With rev-vdW-DF2, we obtain for the decomposition of surface-bound CHCCHCCCH to surface-bound CHCCCHCC and hydrogen adatom on Ru(10-11) (remark: not checked against measurements) a reaction energy with each species adsorbed separately of -0.06 eV.